Simulation summary

CaB2C2 (I4/mcm, No. 140) by HSE06 with spin-orbit coupling where it matters, at 300 K -> density of states effective mass for electrons m_de with the HSE06 hybrid functional 1.00 mₑ
MgZnO2 (Pmc21, No. 26) by HSE06 with spin-orbit coupling where it matters, at 300 K -> density of states effective mass for electrons m_de with the HSE06 hybrid functional 0.32 mₑ
pyrochlore Er2Ti2O7 by HSE06 with spin-orbit coupling where it matters, at 300 K (remark: without spin-orbit coupling) -> density of states effective mass for electrons m_de with the HSE06 hybrid functional 1.63 mₑ
beta-InSe, carriers: electrons by HSE06 with spin-orbit coupling where it matters, at 300 K -> density of states effective mass for electrons m_de with the HSE06 hybrid functional 0.13 mₑ
orthorhombic MgSiN2 (Pna21) by HSE06 with spin-orbit coupling where it matters, at 300 K -> density of states effective mass for electrons m_de with the HSE06 hybrid functional 0.37 mₑ
Bi2Ga4O9 (Pbam) by HSE06 with spin-orbit coupling where it matters, at 300 K -> density of states effective mass for electrons m_de with the HSE06 hybrid functional 0.79 mₑ
SrLa2Sc2O7 (I4/mmm, No. 139) by HSE06 with spin-orbit coupling where it matters, at 300 K -> density of states effective mass for electrons m_de with the HSE06 hybrid functional 0.78 mₑ
Ta3O6N (Cm) by HSE06 with spin-orbit coupling where it matters, at 300 K -> density of states effective mass for electrons m_de with the HSE06 hybrid functional 1.07 mₑ
LuGa(BO3)2 (R-3, No. 148) by HSE06 with spin-orbit coupling where it matters, at 300 K -> density of states effective mass for electrons m_de with the HSE06 hybrid functional 0.60 mₑ
TlNO3-III (Pnma, No. 62) by HSE06 with spin-orbit coupling where it matters, at 300 K -> density of states effective mass for electrons m_de with the HSE06 hybrid functional 4.56 mₑ
TlY3O6 (Ia-3), carriers: electrons by HSE06 with spin-orbit coupling where it matters, at 300 K -> density of states effective mass for electrons m_de with the HSE06 hybrid functional 0.36 mₑ
ZnBeGe2N4 (I-4, No. 82) by HSE06 with spin-orbit coupling where it matters, at 300 K -> density of states effective mass for electrons m_de with the HSE06 hybrid functional 0.28 mₑ
Ba(ClO3)2 (Fdd2, No. 43) by HSE06 with spin-orbit coupling where it matters, at 300 K -> density of states effective mass for electrons m_de with the HSE06 hybrid functional 7.95 mₑ
zircon-type LuVO4 (I41/amd, No. 141) by HSE06 with spin-orbit coupling where it matters, at 300 K -> density of states effective mass for electrons m_de with the HSE06 hybrid functional 1.15 mₑ
tetragonal PrVO4 (I41/amd, No. 141) by HSE06 with spin-orbit coupling where it matters, at 300 K (remark: without spin-orbit coupling) -> density of states effective mass for electrons m_de with the HSE06 hybrid functional 1.04 mₑ
Bi6MoO12 (R-3, No. 148) by HSE06 with spin-orbit coupling where it matters, at 300 K -> density of states effective mass for electrons m_de with the HSE06 hybrid functional 0.93 mₑ
La4AgO7 (C2/m) by HSE06 with spin-orbit coupling where it matters, at 300 K (remark: without spin-orbit coupling) -> density of states effective mass for electrons m_de with the HSE06 hybrid functional 3.68 mₑ
ScAlN2 (Pna21, No. 33) by HSE06 with spin-orbit coupling where it matters, at 300 K -> density of states effective mass for electrons m_de with the HSE06 hybrid functional 2.36 mₑ
LaScTeO6 (P-31c, No. 163) by HSE06 with spin-orbit coupling where it matters, at 300 K -> density of states effective mass for electrons m_de with the HSE06 hybrid functional 0.83 mₑ
LaTaON2 (Fmmm, No. 69) by HSE06 with spin-orbit coupling where it matters, at 300 K -> density of states effective mass for electrons m_de with the HSE06 hybrid functional 1.08 mₑ
PrIO5 (C2/c), carriers: electrons by HSE06 with spin-orbit coupling where it matters, at 300 K (remark: without spin-orbit coupling) -> density of states effective mass for electrons m_de with the HSE06 hybrid functional 0.58 mₑ
orthorhombic ZnGeN2 (Pna21) by HSE06 with spin-orbit coupling where it matters, at 300 K -> density of states effective mass for electrons m_de with the HSE06 hybrid functional 0.22 mₑ
Ca2SiO4 (Fd-3m, No. 227) by HSE06 with spin-orbit coupling where it matters, at 300 K -> density of states effective mass for electrons m_de with the HSE06 hybrid functional 0.61 mₑ
MgGeO3 ilmenite by HSE06 with spin-orbit coupling where it matters, at 300 K -> density of states effective mass for electrons m_de with the HSE06 hybrid functional 0.35 mₑ